First-principles data

1. cubic Rh₂MgSi (space group Fm-3m, #225): r2SCAN meta-GGA absorption cross section per particle volume (C_abs/V) for a small sphere immersed in water, 400 to 700 nm 17 μm²/μm³, absorption cross section per particle volume (C_abs/V) for a small sphere immersed in water, 700 to 1350 nm 6.9 μm²/μm³
2. orthorhombic IrZrHf₂ (space group Cmcm, #63): r2SCAN meta-GGA electronic density of states N(EF) with SO coupling 1.22 per eV per atom, E_coh with spin-orbit coupling 6.55 eV atom⁻¹
3. tetragonal GaPt₆Pd₂ (space group P4₂/mnm, #136): r2SCAN meta-GGA real part of the dielectric constant at a wavelength of 633 nm -16, optical dielectric constant (imaginary part, 633 nm) 20
4. monoclinic C₆H₁₆Cl₂GeP₂ (space group C2/c, #15): r²SCAN+rVV10 compression modulus 14 GPa